HSE06 hybrid DFT predicts that Cr(Ga) in beta-gallium oxide in C2/m, monoclinic (charge 0, spin 3/2, on the Ga site with 6 O at a mean 2.00 Å, about Cs symmetry, nucleus: Ga with 4 O at 1.83 to 1.87 Å, 3.34 Å from the atom with the most spin, mean of 2 alike) (remark: the isotropic part lacks core polarization) has a ⁶⁹Ga principal hyperfine coupling constant (smallest in magnitude) of 6.68 MHz, an intermediate-magnitude principal value of the ⁶⁹Ga hyperfine tensor of 6.97 MHz and a principal value of A(⁶⁹Ga) with the greatest magnitude of 9.18 MHz.

r2SCAN meta-GGA predicts that an O atom (bonded to 1 Ga and 2 Zn; 2.81 Å from the defect) at an O vacancy (charge +2; the missing O was bonded to 2 Ga and 2 Zn; nearest metals Zn at 1.6 Å, Zn at 2.1 Å, Ga at 2.4 Å, Ga at 2.9 Å and Zn at 3.1 Å) in amorphous Ga-Zn oxide (Ga:Zn = 1:2) (remark: such values missed their lab check; a learned potential made the glass; includes a lasting rearrangement of the glass) has a ¹⁷O QCC (C_Q) of 3.59 MHz and a quadrupole asymmetry parameter η of 0.55.

LAK on r2SCAN geometries gives an O atom (bonded to 1 In, 1 Ga and 1 Zn; 2.47 Å from the defect) at an O vacancy holding two H (charge 0; as two H on metals; the missing O was bonded to 2 In, 1 Ga and 1 Zn; nearest metals Zn at 2.0 Å, Ga at 2.4 Å, In at 2.5 Å, In at 2.5 Å and Ga at 3.3 Å) in reduced-density amorphous InGaZnO4 (ρ = 4.75 g cm⁻³) (remark: such values missed their lab check; a learned potential made the glass; the sign means little, as η is near 1) a ¹⁷O QCC (C_Q) of -3.99 MHz.

ωB97M-V//ωB97X-D3(BJ) gives the gas-phase dissociation HfCl3(OAc)⁺ → HfCl3 + OAc⁺ (rearranged) (remark: not checked against measurements) a ΔE_diss(0 K) of 3.03 eV.

DFT (PBEsol) predicts that the (Va(Si)–As(Si)) defect complex in Si (silicon) (in the lowest form on its migration path) (remark: the same calculation in r2SCAN missed its lab check) has an algebraically smallest eigenvalue of Pij, the elastic dipole tensor, in the -1 charge state with EF at the valence-band edge (positive if the crystal expands) of -14.4 eV, an intermediate principal value of the force dipole tensor (elastic dipole, positive for dilation of the crystal) in the -1 charge state, EF at the valence band top of -14.4 eV and a largest elastic dipole eigenvalue at charge -1, Fermi energy at the valence-band maximum (positive if the lattice expands) of -4.8 eV.

r2SCAN+rVV10 predicts that an unsupported 6-cation-layer (001) slab cleaved from ferroelectric o-Hf0.5Zr0.5O2 (Pca21) (polar axis c, Hf and Zr in alternate planes, with 2 × (O added as a peroxide) on each face per 26 Å² cell, faces named by its polarization as cut) (remark: not checked against measurements; the film left that phase as it relaxed, and what it became depends on the search) has a CN_eff (cation layer 1 from the polarization's positive face) of 6.9, a CN_eff (cation layer 2 from the polarization's positive face) of 6.6, a CN_eff (cation layer 3 from the polarization's positive face) of 6.6, a CN_eff (cation layer 4 from the polarization's positive face) of 6.6, a CN_eff (cation layer 5 from the polarization's positive face) of 6.5 and a CN_eff (cation layer 6 from the polarization's positive face) of 6.6.

harmonic transition-state theory on RPBE//rev-vdW-DF2 predicts that the reaction cyclo[CH(Si)CHCHCHCH]* → (Cp)* + Si* on Sc/Si-terminated ScSi(010) (axes c < a < b) (remark: the saddle has no imaginary mode on a rigid slab) has a lg(k_fwd/s⁻¹) at 200 °C of 9.5, a lg(k_fwd/s⁻¹) at 300 °C of 10.0 and a lg(k_fwd/s⁻¹) at 400 °C of 10.3.

r2SCAN ΔSCF on r2SCAN+rVV10 geometries predicts that a C atom (bonded to 3 H and C; one of 3 alike) of intact adsorbed GaEt3 on hydroxylated α-Al2O3(0001), with 15.3 bridging OH per nm² (coverage 0.73 per nm²) (remark: not checked against measurements) has a carbon 1s core-electron binding energy shift (ΔCEBE) relative to the C site bonded to 3 H and one C in gaseous Ga(C2H5)3 of -1.47 eV, an initial-state part of the C 1s shift (relative to C bonded to 3 H and C in gaseous GaEt3) of -0.58 eV and a final-state (screening) part of the C 1s shift (relative to C bonded to 3 H and C in gaseous GaEt3) of -0.89 eV.

transition-state theory on CCSD(T)//PBE0-D3(BJ) gives the gas-phase reaction Zr(MeCp)2Me(OMe) + H2O → Zr(MeCp)2(OH)(OMe) + CH4 (remark: not checked against measurements; the barrier from the reactants' complex may be much higher) a log10 of the pseudo-first-order rate constant in s⁻¹ at 100 Pa of co-reactant and 200 °C of -3.9, a log10 of the pseudo-first-order rate constant in s⁻¹ at 100 Pa of co-reactant and 300 °C of -2.9 and a log10 of the pseudo-first-order rate constant in s⁻¹ at 100 Pa of co-reactant and 400 °C of -2.1.

detailed balance with unit sticking on rev-vdW-DF2 gives the Si(CH3)3(OC(CF3)(CHC(CF3)(O))) adsorbate on the (111) surface of copper (remark: this method missed its lab check on binding energies) a log₁₀ of the desorption rate coefficient in s⁻¹ at 200 °C of 11.4, a log₁₀ of the desorption rate coefficient in s⁻¹ at 300 °C of 12.8 and a log₁₀ of the desorption rate coefficient in s⁻¹ at 400 °C of 13.8.

r2SCAN+rVV10//rev-vdW-DF2 predicts that the NH(a) → H(a) + N(a) step on a hexagonal MoSi2(10-11) slab terminated by Si (remark: not checked against measurements) has a reaction energy relative to isolated adsorbed species, without coadsorbate interactions of 0.58 eV.

RPBE//rev-vdW-DF2 predicts that adsorbed SiH2F2 on Si–Ti-terminated C54-TiSi2(131) (lattice constants ordered a < b < c) (remark: the same calculation in rev-vdW-DF2 missed its lab check; some starts fell apart, so it may be short-lived) has an energy of adsorption (negative = exothermic) of -0.56 eV and a formation energy referenced to gas-phase HF, SiH4 and H2 of -2.78 eV.

r2SCAN + Boltzmann transport with electron-phonon scattering predicts that rock-salt yttrium antimonide (remark: this method missed its lab check; without dispersion, so weakly bound layers or chains may lie too far apart) has a resistivity due to electron-phonon scattering at 295 K of 25.4 micro-ohm cm and an electron mean free path λ at 295 K, from the ρλ product and the phonon-limited resistivity of 30.6 nm.

r2SCAN+rVV10 predicts that polar orthorhombic (Pca21) ZrO2 with La on 6.25% of the cation sites, compensating vacancies on 1.56% of the O sites and uncompensated vacancies on 1.56% of the O sites (stress-free, one quasi-random Zr30La2O62 cell) has a calculated density of 6.036 g/cc.

PBEsol ΔSCF on HSE06 geometries gives a Si atom (bonded to 3 O at 1.62 to 1.64 Å and 1 Si at 2.42 Å; 1.2 Å from the defect's centre; 3.2 Å into the amorphous SiO2 from the interface) at an O vacancy (charge 0; 2.6 Å into the amorphous SiO2 from the interface) in a stack of SiO2 on Si(001) under 1.5% biaxial tension (remark: atoms' shifts narrowly missed their lab check; one small model of the interface; the frozen core made Si's shifts 12% too large in test molecules) a change in the same atom's Si 2p binding energy on introducing the defect of -0.71 eV, an initial-state part of the defect-induced Si 2p BE shift (same atom, with vs. without the defect) of -0.14 eV and a final-state relaxation contribution to the Si 2p BE shift vs. the same atom with no defect of -0.57 eV.

rev-vdW-DF2 predicts that the reaction C2* → 2 C* on Si-terminated IrSi(011) (axes b < a < c) (remark: not checked against measurements) has a reaction energy relative to isolated adsorbed species, without coadsorbate interactions of 1.44 eV.

RPBE//rev-vdW-DF2 gives the bond-breaking step that turns adsorbed SiFI2 into adsorbed SiI2 plus fluorine adatom on Co/Si-terminated CoSi(100) a transition-state energy relative to the adsorbed reactant of 1.70 eV.

DFT (PBEsol) predicts that tetragonal (P42/nmc) ZrO2 with Y on 12.5% of the cation sites, Ge on 6.25% of the cation sites and compensating vacancies on 3.12% of the O sites (stress-free, one quasi-random Zr26Y4Ge2O62 cell) (remark: the same calculation in r2SCAN+rVV10 missed its lab check) has a mean static dielectric constant at fixed strain of 37.0, a minimum principal value of the static relative permittivity tensor at fixed strain of 29.0, an intermediate principal component of the static permittivity tensor (clamped) of 37.0 and a greatest principal value of the static relative permittivity tensor at zero strain change of 44.9.

HISS gives oxygen vacancy with 2 incorporated hydrogen atoms near the interface of amorphous Al2O3 on amorphous InGaZnO4 (1.6 Å into the amorphous InGaZnO4 from interface 2) (remark: one site in one model; one charge is only metastable; the passivant doesn't stay bonded at the defect; the same calculation in HSE06 missed its lab check) a +2/+1 trap level above the valence band edge of amorphous InGaZnO4 of 5.23 eV.

HSE06 hybrid DFT predicts that interstitial W in wurtzite AlN in P63mc (remark: a lower state may be missing; this method missed its lab check on levels) has a PL band width W(300 K) for hole capture by the +1 state of 0.57 eV.

transition-state theory on r2SCAN-D4//PBE0-D3(BJ) gives the gas-phase reaction Se(NMe2)2 → SeH(NMe2) + MeN=CH2 (remark: not checked against measurements) a decadic logarithm of k∞ in s⁻¹ at a temperature of 200 °C of -3.8, a decadic logarithm of k∞ in s⁻¹ at a temperature of 300 °C of -0.6 and a decadic logarithm of k∞ in s⁻¹ at a temperature of 400 °C of 1.6.

LAK gives SrTl2 in P6_3/mmc, hexagonal (r2SCAN structure) a Sharvin conductance per unit area through the (0001) plane of 0.131 ×10¹⁵ S/m², a Sharvin conductance per unit area through the (10-10) plane of 0.147 ×10¹⁵ S/m², a Sharvin conductance per unit area through the (11-20) plane of 0.149 ×10¹⁵ S/m² and a Sharvin conductance per unit area through the (10-11) plane of 0.145 ×10¹⁵ S/m².

r2SCAN+rVV10 predicts that the reaction Si-H + H2 → Si-H + H2 of one molecule with one Si-H bond in hydrogenated amorphous silicon nitride (SiN:H) with 20% H (modelled as Si44N62H26) (at one 1.49 Å bond picked for a low transition state, with the attacked Si bonded to 1 H and 3 N, and the leaving H to 1 Si) (remark: the glass is a bond-switching model) has a ΔE_ZPE (free gas + empty glass → pre-reactive complex) of 0.11 eV.

B3LYP-D4/C-PCM with no outer waters predicts that [Ti(C3H3O4)2(OH)2(H2O)] (solvent: water) (distorted octahedral, singlet, ligand bound by 3 carboxyl O, protonated at carboxyl O ×2; ligand, in any protonation state: malonate) has a shortest Ti–O bond distance to the ligand's carboxyl O of 1.941 Å, a d_max(Ti–O_carboxyl) of 2.175 Å, a shortest titanium–hydroxide bond length of 1.794 Å, a maximum Ti–OH bond distance of 1.817 Å and a titanium–water bond length of 2.214 Å.